harmonic transition-state theory on r2SCAN+rVV10//rev-vdW-DF2 run on reaction RuCp2* → Ru(cyclo[CCHCHCHCH])(Cp)* + H* on Ru(0001) precovered with 1.9 (Cp) per nm², 1.59 nm² cell (remark: the same calculation in rev-vdW-DF2 missed its lab check on clean surfaces' barriers; may be too fast, as any rise to the separated fragments isn't counted) finished: lg(k_fwd/s⁻¹) at 200 °C = 13.0, lg(k_fwd/s⁻¹) at 300 °C = 13.1, lg(k_fwd/s⁻¹) at 400 °C = 13.1
harmonic transition-state theory on RPBE//rev-vdW-DF2 run on reaction Ti(N(CH3)2)2Cl2* → Ti(CH3NCH2)(N(CH3)2)Cl2* + H* on Al-terminated γ-TiAl(110) finished: lg(k_fwd/s⁻¹) at 200 °C = -0.6, lg(k_fwd/s⁻¹) at 300 °C = 1.8, lg(k_fwd/s⁻¹) at 400 °C = 3.6, lg(k_rev/s⁻¹) at 300 °C, site-normalised, unit coverages = 3.0, common logarithm of the reaction probability per molecule striking the surface from the gas at 300 °C = -16.9
harmonic transition-state theory on r2SCAN+rVV10//rev-vdW-DF2 run on SiCl(CH₃)₂* dissociation into SiClCH₃* and CH₃* on Co(0001) (remark: the same calculation in rev-vdW-DF2 missed its lab check on barriers) finished: lg(k_fwd/s⁻¹) at 200 °C = 6.9, lg(k_fwd/s⁻¹) at 300 °C = 7.8, lg(k_fwd/s⁻¹) at 400 °C = 8.5, lg(k_rev/s⁻¹) at 300 °C, site-normalised, unit coverages = 7.2
harmonic transition-state theory on optB88-vdW//rev-vdW-DF2 run on decomposition of adsorbed SiClI₂ to adsorbed SiI₂ and adsorbed Cl on the silicon-terminated (10-11) face of hexagonal MoSi₂ (remark: the same calculation in rev-vdW-DF2 missed its lab check on barriers; the surface itself rearranges) finished: lg(k_fwd/s⁻¹) at 200 °C = 7.5, lg(k_fwd/s⁻¹) at 300 °C = 8.5, lg(k_fwd/s⁻¹) at 400 °C = 9.1, lg(k_rev/s⁻¹) at 300 °C, site-normalised, unit coverages = 2.5
harmonic transition-state theory on r2SCAN+rVV10//rev-vdW-DF2 run on the reaction Cu(acac)2* → Cu(acac)* + acac* on Al-terminated θ-CuAl2(001) precovered with 1.6 acac per nm², 1.83 nm² cell, acac: acetylacetonate (remark: the same calculation in rev-vdW-DF2 missed its lab check on clean surfaces' barriers; the surface itself rearranges; the layer rearranges into a higher form than its reference, and a lower one may exist; it may split as it lands; the barrier may be far too high, as the path may not begin at the reactant's lowest pose; the saddle has no imaginary mode on a rigid slab; may be too fast, as any rise to the separated fragments isn't counted) finished: lg(k_fwd/s⁻¹) at 200 °C = 5.8, lg(k_fwd/s⁻¹) at 300 °C = 6.9, lg(k_fwd/s⁻¹) at 400 °C = 7.7
harmonic transition-state theory on rev-vdW-DF2 run on the reaction CCN* → C2* + N* on Ni-terminated δ-Ni2Si(100) (axes b < a < c) (remark: this method missed its lab check on barriers) finished: lg(k_fwd/s⁻¹) at 200 °C = -5.8, lg(k_fwd/s⁻¹) at 300 °C = -2.6, lg(k_fwd/s⁻¹) at 400 °C = -0.4, lg(k_rev/s⁻¹) at 300 °C, site-normalised, unit coverages = -1.5
harmonic transition-state theory on RPBE//rev-vdW-DF2 run on the reaction CHCO* → CH* + CO* on Ir(111) finished: lg(k_fwd/s⁻¹) at 200 °C = 9.6, lg(k_fwd/s⁻¹) at 300 °C = 10.3, lg(k_fwd/s⁻¹) at 400 °C = 10.8, lg(k_rev/s⁻¹) at 300 °C, site-normalised, unit coverages = -2.4
harmonic transition-state theory on RPBE//rev-vdW-DF2 run on reaction BH₃* + Cl* → BH₂* + HCl* on the Cu(111) surface finished: log10 of the forward rate constant in site⁻¹ s⁻¹ at 200 °C and unit coverages = -0.8, log10 of the forward rate constant in site⁻¹ s⁻¹ at 300 °C and unit coverages = 1.7, log10 of the forward rate constant in site⁻¹ s⁻¹ at 400 °C and unit coverages = 3.5, lg(k_rev/s⁻¹) at 300 °C, site-normalised, unit coverages = 9.2
harmonic transition-state theory on r2SCAN+rVV10//rev-vdW-DF2 run on *SiBr₂(CH₃)₂ → *SiBr(CH₃)₂ + *Br over Mo(110) (remark: the same calculation in rev-vdW-DF2 missed its lab check on barriers; the barrier may be too low, as DFT didn't follow the whole path) finished: lg(k_fwd/s⁻¹) at 200 °C = 10.5, lg(k_fwd/s⁻¹) at 300 °C = 10.9, lg(k_fwd/s⁻¹) at 400 °C = 11.1, lg(k_rev/s⁻¹) at 300 °C, site-normalised, unit coverages = 8.2, common logarithm of the reaction probability per molecule striking the surface from the gas at 300 °C = 0.0
harmonic transition-state theory on rev-vdW-DF2 run on reaction SiCH3* → CH3* + Si* on Si-terminated C54-TiSi2(111) (remark: this method missed its lab check on barriers; the surface itself rearranges) finished: lg(k_fwd/s⁻¹) at 200 °C = -1.7, lg(k_fwd/s⁻¹) at 300 °C = 0.8, lg(k_fwd/s⁻¹) at 400 °C = 2.6, lg(k_rev/s⁻¹) at 300 °C, site-normalised, unit coverages = 4.2
harmonic transition-state theory on rev-vdW-DF2 run on reaction RhCp(CO)2* → Rh(CO)2* + (Cp)* on Rh(211) (remark: this method missed its lab check on barriers; a bond is so stretched that an adsorbate may be little more than its pieces; it probably has a faster way to split; no saddle was found on the path) finished: lg(k_fwd/s⁻¹) at 200 °C = 10.7, lg(k_fwd/s⁻¹) at 300 °C = 11.4, lg(k_fwd/s⁻¹) at 400 °C = 11.9
harmonic transition-state theory on RPBE//rev-vdW-DF2 run on the reaction MoCp2(NH)* + H* → MoCp(NH)* + CpH* on Mo/N-terminated β-Mo2N(001) (remark: the program warned about an electronic state; a lower path, on which other bonds change too, may exist) finished: log10 of the forward rate constant in site⁻¹ s⁻¹ at 200 °C and unit coverages = -0.5, log10 of the forward rate constant in site⁻¹ s⁻¹ at 300 °C and unit coverages = 2.1, log10 of the forward rate constant in site⁻¹ s⁻¹ at 400 °C and unit coverages = 3.9
harmonic transition-state theory on rev-vdW-DF2 run on the reaction CHCHCHCHCHO* → CCHCHCHCHO* + H* on Ni(111) (remark: this method missed its lab check on barriers) finished: lg(k_fwd/s⁻¹) at 200 °C = 8.0, lg(k_fwd/s⁻¹) at 300 °C = 9.0, lg(k_fwd/s⁻¹) at 400 °C = 9.8, lg(k_rev/s⁻¹) at 300 °C, site-normalised, unit coverages = 8.2
harmonic transition-state theory on RPBE//rev-vdW-DF2 run on reaction RuO4* → RuO3* + O* on Al-terminated RuAl(100) precovered with 6.5 CH3 per nm², 1.07 nm² cell (remark: the surface itself rearranges; the layer rearranges into a higher form than its reference, and a lower one may exist; the barrier may be too high, as the path starts above the reactants' lowest state; the saddle has no imaginary mode on a rigid slab; may be too fast, as any rise to the separated fragments isn't counted) finished: lg(k_fwd/s⁻¹) at 200 °C = 3.0, lg(k_fwd/s⁻¹) at 300 °C = 4.8, lg(k_fwd/s⁻¹) at 400 °C = 6.0
harmonic transition-state theory on r2SCAN+rVV10//rev-vdW-DF2 run on elementary step Rh(CH₂CHCH₂)₂(CH₂CHCH)* → Rh(CH₂CHCH₂)₂* + CH₂CHCH* on Si-terminated RhSi(011) in the MnP structure (b < a < c setting) (remark: the same calculation in rev-vdW-DF2 missed its lab check on barriers; the saddle has no imaginary mode on a rigid slab; the barrier may be too low, as DFT didn't follow the whole path) finished: lg(k_fwd/s⁻¹) at 200 °C = 5.6, lg(k_fwd/s⁻¹) at 300 °C = 7.0, lg(k_fwd/s⁻¹) at 400 °C = 8.0, lg(k_rev/s⁻¹) at 300 °C, site-normalised, unit coverages = -0.3
harmonic transition-state theory on optB88-vdW//rev-vdW-DF2 run on reaction Al(N(CH3)2)3* + Co(tmeda)Cl2* → Al(N(CH3)2)3Cl* + Co(tmeda)Cl* on Al/Co-terminated CoAl(110), tmeda: tetramethylethylenediamine (remark: the same calculation in rev-vdW-DF2 missed its lab check on barriers; close to its periodic image, so may depend on the cell's size; the barrier may be far too high, as the path may not begin at the reactant's lowest pose; no saddle, as the path falls straight to the products) finished: log10 of the forward rate constant in site⁻¹ s⁻¹ at 200 °C and unit coverages = 1.0, log10 of the forward rate constant in site⁻¹ s⁻¹ at 300 °C and unit coverages = 2.7, log10 of the forward rate constant in site⁻¹ s⁻¹ at 400 °C and unit coverages = 3.9, lg(k_rev/s⁻¹) at 300 °C, site-normalised, unit coverages = 2.1